Simulation summary

r²SCAN gives rhombohedral Al2CCd2 (R-3m) a V/N of 15.7 Å^3/atom.
r²SCAN+U predicts that PtTiCl6 (I4122) has a V/N of 35.6 Å^3/atom.
r²SCAN+rVV10 predicts that orthorhombic GaGeNb (Fdd2) has a magnetization M of 0.00 μ_B/atom.
r²SCAN gives a (112)-oriented surface of tetragonal AlGeLaO6Sr (P42/mmc) a γ_surf of 1.71 J m-2.